DFT results

Compound	Space group	System	Theory	Result
AuBi	Cmcm	-	GGA-PBEsol	density of states within about 0.2 eV of the Fermi level 0.449 states/eV per atom; mean Fermi velocity 7.963 10⁵ m/s; shear modulus (Hill average) 8.72 GPa; Young's modulus (Hill average) 24.87 GPa; Poisson's ratio (Hill average) 0.426; longitudinal speed of sound in a polycrystal 2.258 km/s
Al2Bi3In2P	R3m	-	HSE06	density of states within about 0.2 eV of the Fermi level 0.064 states/eV per atom
Co2P2Ta	P-3m1	-	AM05	density of states within about 0.2 eV of the Fermi level 0.529 states/eV per atom
CoGaSn	F-43m	-	LDA	density of states within about 0.2 eV of the Fermi level 0.638 states/eV per atom; mean Fermi velocity 6.249 10⁵ m/s; shear modulus (Hill average) 48.87 GPa; Young's modulus (Hill average) 130.6 GPa; elastic constant C11 199.3 GPa; elastic constant C12 100.2 GPa
TaN	P-62m	+1.6% biaxial strain in the (0001) plane	TM	density of states within about 0.2 eV of the Fermi level 0.096 states/eV per atom; energy relative to the unstrained cell 12.00 meV/atom; mean in-plane stress, positive in tension 10.58 GPa
ordered MnIn0.5Ga0.5	P4/mmm	-	r²SCAN	density of states within about 0.2 eV of the Fermi level 0.637 states/eV per atom; mean Fermi velocity 4.248 10⁵ m/s; spin polarisation near the Fermi level -50.65 %; largest spin moment on one atom 3.766 μB
AgTi2Zr	P4/mmm	-	vdW-DF-C09	density of states within about 0.2 eV of the Fermi level 0.882 states/eV per atom; mean Fermi velocity 2.421 10⁵ m/s
RuSiV	P63/mmc	-	r²SCAN	density of states within about 0.2 eV of the Fermi level 0.620 states/eV per atom